Simulation summary

| crystal | system | functional | remark | result |
|---|---|---|---|---|
| amorphous oxide with a metal composition of In:Ga:Zn = 1:2:1 | In atom (bonded to 6 O at 2.09 to 2.27 Å), sample 8, generated by quenching, no defect introduced | HSE06 on r²SCAN geometries | such values missed their lab check, which had only other elements; a learned potential made the glass | ¹¹⁵In quadrupole coupling C_Q (eQV_zz/h) 148 MHz |
| a-In2O3 | In atom (bonded to 4 O; to 5 O without the defect; 2.73 Å from the defect) at interstitial H (charge -1; as a hydroxyl; nearest metals In at 2.6 Å, In at 2.7 Å, In at 2.7 Å, In at 2.8 Å and In at 2.9 Å) | LAK on r²SCAN geometries | such values missed their lab check, which had only other elements; a learned potential made the glass; it may ionize in a larger cell; metals trap two of the electrons, and in HSE06 such forms are almost never as stable as charge +1; includes a lasting rearrangement of the glass | ¹¹⁵In quadrupole coupling C_Q (eQV_zz/h) -213 MHz |
| indium gallium oxide (amorphous, 1 In per 1 Ga) | In atom (bonded to 6 O; 3.88 Å from the defect) at an O vacancy holding two H (charge 0; as two H on metals; the missing O was bonded to 2 In and 1 Ga; nearest metals Ga at 1.7 Å, In at 2.2 Å, In at 2.2 Å, In at 3.6 Å and Ga at 3.7 Å) | LAK on r²SCAN geometries | such values missed their lab check, which had only other elements; a learned potential made the glass | ¹¹⁵In quadrupole coupling C_Q (eQV_zz/h) -187 MHz |
| amorphous oxide with a metal composition of In:Ga:Zn = 3:2:1 | In atom (bonded to 5 O; to 6 O without the defect; 2.49 Å from the defect) at an O vacancy holding one H (charge +1; as H on metal; the missing O was bonded to 2 In and 2 Ga; nearest metals Ga at 1.8 Å, Ga at 2.1 Å, In at 2.5 Å, In at 2.6 Å and In at 3.6 Å) | LAK on r²SCAN geometries | such values missed their lab check, which had only other elements; a learned potential made the glass | ¹¹⁵In quadrupole coupling C_Q (eQV_zz/h) -236 MHz |
| amorphous phase of InGaZnO4 (3 K/ps quench) | In atom (bonded to 5 O at 2.04 to 2.26 Å), sample 6, generated by quenching, no defect introduced | r²SCAN | such values missed their lab check, which had only other elements; a learned potential made the glass | ¹¹⁵In quadrupole coupling C_Q (eQV_zz/h) 102 MHz; quadrupolar asymmetry 0.84 |
| amorphous oxide with a metal composition of In:Ga:Zn = 3:1:1 | In atom (bonded to 5 O and 1 H; to 5 O without the defect; 2.25 Å from the defect) at an O vacancy with one H 2.9 Å away (charge -1; as H on metal; the missing O was bonded to 2 In, 1 Ga and 1 Zn; the metals nearest to the vacant site are Ga at 1.4 Å, In at 2.0 Å, In at 2.2 Å, Zn at 2.4 Å and Ga at 3.2 Å) | LAK on r²SCAN geometries | such values missed their lab check, which had only other elements; a learned potential made the glass; the structure isn't a minimum in HSE06; it may ionize in a larger cell; metals trap two of the electrons, and in HSE06 such forms are almost never as stable as charge +1; the sign means little, as η is near 1 | ¹¹⁵In quadrupole coupling C_Q (eQV_zz/h) 244 MHz |
| indium gallium oxide (amorphous, 2 In per 1 Ga) | In atom (neighbours O at 2.07, 2.11, 2.30, 2.30 and 2.55 Å; H at 1.76 Å; nearest metal In at 3.03 Å; 1.76 Å from the defect) at an O vacancy holding one H (charge -1; as H on metal; the missing O was bonded to 2 In and 1 Ga; nearest metals In at 1.6 Å, Ga at 1.8 Å, In at 2.2 Å, In at 3.5 Å and In at 3.5 Å) | HSE06 on r²SCAN geometries | such values missed their lab check, which had only other elements; a learned potential made the glass; it may ionize in a larger cell; metals trap two of the electrons, and in HSE06 such forms are almost never as stable as charge +1 | ¹¹⁵In quadrupole coupling C_Q (eQV_zz/h) -459 MHz; quadrupolar asymmetry 0.67 |
| amorphous oxide with a metal composition of In:Ga:Zn = 4:1:1 | In atom (bonded to 6 O; 2.99 Å from the defect) at interstitial H (charge -1; as a hydroxyl; nearest metals In at 2.5 Å, In at 2.5 Å, Zn at 2.5 Å, In at 2.8 Å and In at 3.0 Å) | r²SCAN | such values missed their lab check, which had only other elements; a learned potential made the glass; metals trap two of the electrons, and in HSE06 such forms are almost never as stable as charge +1; includes a lasting rearrangement of the glass; the sign means little, as η is near 1 | ¹¹⁵In quadrupole coupling C_Q (eQV_zz/h) -111 MHz; quadrupolar asymmetry 0.92 |
| indium zinc oxide (amorphous, 1 In per 3 Zn) | In atom (bonded to 5 O; 2.96 Å from the defect) at interstitial H (charge +1; as a hydroxyl; nearest metals Zn at 2.4 Å, Zn at 2.4 Å, Zn at 2.5 Å, Zn at 2.5 Å and In at 3.0 Å) | LAK on r²SCAN geometries | such values missed their lab check, which had only other elements; a learned potential made the glass; includes a lasting rearrangement of the glass | ¹¹⁵In quadrupole coupling C_Q (eQV_zz/h) -275 MHz |
| amorphous oxide with a metal composition of In:Ga:Zn = 5:1:6 | In atom (bonded to 4 O and 1 H; to 5 O without the defect; 2.26 Å from the defect) at an O vacancy holding one H (charge +1; as H on metal; the missing O was bonded to 3 In and 1 Ga; nearest metals Ga at 1.7 Å, In at 2.4 Å, In at 2.4 Å, In at 2.8 Å and Zn at 3.5 Å) | HSE06 on r²SCAN geometries | such values missed their lab check, which had only other elements; a learned potential made the glass | ¹¹⁵In quadrupole coupling C_Q (eQV_zz/h) -227 MHz |
| amorphous oxide with a metal composition of In:Ga:Zn = 1:4:1 | In atom (bonded to 5 O at 2.10 to 2.12 Å), sample 6, generated by quenching, no defect introduced | HSE06 on r²SCAN geometries | such values missed their lab check, which had only other elements; a learned potential made the glass | ¹¹⁵In quadrupole coupling C_Q (eQV_zz/h) 151 MHz |
| amorphous In-Ga-Zn oxide (In:Ga:Zn = 5:1:3) | In atom (bonded to 5 O; 3.43 Å from the defect) at an O vacancy holding two H (charge 0; as two H on metals; the missing O was bonded to 2 In and 2 Zn; nearest metals In at 2.1 Å, Zn at 2.3 Å, In at 2.4 Å, Zn at 2.6 Å and Zn at 3.7 Å) | HSE06 on r²SCAN geometries | such values missed their lab check, which had only other elements; a learned potential made the glass; the sign means little, as η is near 1 | ¹¹⁵In quadrupole coupling C_Q (eQV_zz/h) -188 MHz |
| indium zinc oxide (amorphous, 1 In per 2 Zn) | In atom (bonded to 6 O; 3.24 Å from the defect) at interstitial H (charge -1; as a hydroxyl; nearest metals Zn at 2.4 Å, In at 2.5 Å, Zn at 2.6 Å, In at 2.7 Å and Zn at 2.7 Å) | LAK on r²SCAN geometries | such values missed their lab check, which had only other elements; a learned potential made the glass; it may ionize in a larger cell; metals trap two of the electrons, and in HSE06 such forms are almost never as stable as charge +1 | ¹¹⁵In quadrupole coupling C_Q (eQV_zz/h) -229 MHz |
| amorphous oxide with a metal composition of In:Ga:Zn = 2:3:1 | In atom (bonded to 5 O; 3.87 Å from the defect) at interstitial H (charge -1; as H on metal; nearest metals Zn at 1.6 Å, Ga at 1.7 Å, Ga at 3.2 Å, Ga at 3.5 Å and Zn at 3.6 Å) | r²SCAN | such values missed their lab check, which had only other elements; a learned potential made the glass; usually not the lowest form at this charge | ¹¹⁵In quadrupole coupling C_Q (eQV_zz/h) 134 MHz; quadrupolar asymmetry 0.58 |
| indium zinc oxide (amorphous, 5 In per 1 Zn) | In atom (bonded to 6 O; 2.76 Å from the defect) at an O vacancy holding two H (charge +2; as one H on metal and a hydroxyl; the missing O was bonded to 2 In and 1 Zn; nearest metals Zn at 1.8 Å, In at 2.2 Å, In at 2.5 Å, In at 3.4 Å and In at 3.4 Å) | HSE06 on r²SCAN geometries | such values missed their lab check, which had only other elements; a learned potential made the glass | ¹¹⁵In quadrupole coupling C_Q (eQV_zz/h) -126 MHz |
| indium gallium oxide (amorphous, 1 In per 2 Ga) | In atom (bonded to 5 O at 2.08 to 2.22 Å), sample 4, generated by quenching, no defect introduced | HSE06 on r²SCAN geometries | such values missed their lab check, which had only other elements; a learned potential made the glass | ¹¹⁵In quadrupole coupling C_Q (eQV_zz/h) 314 MHz |
| indium gallium oxide (amorphous, 3 In per 1 Ga) | In atom (bonded to 6 O; 3.56 Å from the defect) at interstitial H (charge -1; as H on metal; nearest metals In at 1.8 Å, In at 2.3 Å, Ga at 2.4 Å, Ga at 2.6 Å and Ga at 2.9 Å) | LAK on r²SCAN geometries | such values missed their lab check, which had only other elements; a learned potential made the glass; it may ionize in a larger cell; usually not the lowest form at this charge | ¹¹⁵In quadrupole coupling C_Q (eQV_zz/h) 155 MHz |
| indium zinc oxide (amorphous, 1 In per 5 Zn) | In atom (bonded to 5 O; to 4 O without the defect; 3.72 Å from the defect) at an O vacancy holding one H (charge -1; as H on metal; the missing O was bonded to 2 In and 2 Zn; nearest metals Zn at 1.8 Å, In at 2.3 Å, In at 2.4 Å, Zn at 2.7 Å and Zn at 3.6 Å) | r²SCAN | such values missed their lab check, which had only other elements; a learned potential made the glass; it may ionize in a larger cell; metals trap two of the electrons, and in HSE06 such forms are almost never as stable as charge +1 | ¹¹⁵In quadrupole coupling C_Q (eQV_zz/h) -231 MHz; quadrupolar asymmetry 0.39 |
| indium zinc oxide (amorphous, 2 In per 1 Zn) | In atom (bonded to 5 O at 2.07 to 2.20 Å), sample 5, generated by quenching, no defect introduced | HSE06 on r²SCAN geometries | such values missed their lab check, which had only other elements; a learned potential made the glass | ¹¹⁵In quadrupole coupling C_Q (eQV_zz/h) 175 MHz |
| amorphous oxide with a metal composition of In:Ga:Zn = 2:1:2 | In atom (bonded to 4 O; 3.79 Å from the defect) at interstitial H (charge -1; as H on metal; nearest metals Zn at 1.6 Å, In at 2.1 Å, In at 2.6 Å, In at 3.0 Å and In at 3.4 Å) | LAK on r²SCAN geometries | such values missed their lab check, which had only other elements; a learned potential made the glass; usually not the lowest form at this charge | ¹¹⁵In quadrupole coupling C_Q (eQV_zz/h) 209 MHz |
| amorphous oxide with a metal composition of In:Ga:Zn = 2:1:1 | In atom (bonded to 5 O; 2.14 Å from the defect) at an O vacancy (charge +2; the missing O was bonded to 2 In, 1 Ga and 1 Zn; nearest metals In at 2.1 Å, Ga at 2.4 Å, In at 2.7 Å, Zn at 2.7 Å and In at 3.5 Å) | r²SCAN | such values missed their lab check, which had only other elements; a learned potential made the glass | ¹¹⁵In quadrupole coupling C_Q (eQV_zz/h) 142 MHz; quadrupolar asymmetry 0.60 |
| amorphous oxide with a metal composition of In:Ga:Zn = 1:1:2 | In atom (bonded to 6 O; 2.88 Å from the defect) at interstitial H (charge +1; as a hydroxyl; nearest metals Ga at 2.4 Å, Zn at 2.5 Å, Ga at 2.7 Å, Zn at 2.8 Å and In at 2.9 Å) | HSE06 on r²SCAN geometries | such values missed their lab check, which had only other elements; a learned potential made the glass; the sign means little, as η is near 1 | ¹¹⁵In quadrupole coupling C_Q (eQV_zz/h) -228 MHz |
| amorphous oxide with a metal composition of In:Ga:Zn = 10:1:1 | In atom (bonded to 6 O; 3.35 Å from the defect) at an O vacancy with one H 2.1 Å away (charge -1; as H on metal; the missing O was bonded to 3 In and 1 Zn; the metals nearest to the vacant site are In at 1.6 Å, In at 1.8 Å, Zn at 2.4 Å, In at 2.8 Å and In at 3.5 Å) | HSE06 on r²SCAN geometries | such values missed their lab check, which had only other elements; a learned potential made the glass; it may ionize in a larger cell; metals trap two of the electrons, and in HSE06 such forms are almost never as stable as charge +1 | ¹¹⁵In quadrupole coupling C_Q (eQV_zz/h) -251 MHz |
| amorphous oxide with a metal composition of In:Ga:Zn = 1:3:2 | In atom (bonded to 5 O; to 4 O without the defect; 2.57 Å from the defect) at interstitial H (charge +1; as a hydroxyl; nearest metals Zn at 2.2 Å, Zn at 2.4 Å, In at 2.6 Å, Zn at 2.6 Å and Ga at 2.9 Å) | r²SCAN | such values missed their lab check, which had only other elements; a learned potential made the glass | ¹¹⁵In quadrupole coupling C_Q (eQV_zz/h) -222 MHz; quadrupolar asymmetry 0.33 |